DFT results

* SiCl4 on the aminated (001) surface of monoclinic HfO2, carrying 3.8 bridging NH2 and 3.8 bridging OH groups per nm², undissociated, 0.95 molecules/nm²: RPA@PBEsol//r²SCAN+rVV10 (remark: not checked against measurements; the surface is metastable, as it has a lower form) binding energy to the surface (negative if bound) -1.05 eV
* AlMe2Cl adsorbed on AlN(10-10), with one OH on each top Al and one H on each top N, undissociated, 1.08 molecules/nm²: r²SCAN+rVV10 (remark: not checked against measurements; counts from the monomer, though the vapour can be largely dimers; the surface is metastable, as it has a lower form) binding energy to the surface (negative if bound) -1.81 eV
* SiMe3Cl adsorbed on β-Si3N4(0001) with 6.0 F and 6.0 NH per nm², undissociated, 0.67 molecules/nm²: RPBE-D3//r²SCAN+rVV10 (remark: not checked against measurements) binding energy to the surface (negative if bound) -0.42 eV
* H2 adsorbed on Ru(10-15) already carrying 5.9 C2H5 adsorbates per square nanometre, surface cell area 1.35 nm²: optB88-vdW//rev-vdW-DF2 (remark: the same calculation in rev-vdW-DF2 missed its lab check on clean surfaces; the layer rearranges into a lower form than its reference; it may split as it lands; the search may have missed a lower arrangement of the layer) ΔE_ads (negative for stable adsorption) -0.24 eV, adsorption energy difference from the bare surface (positive if weaker) 0.31 eV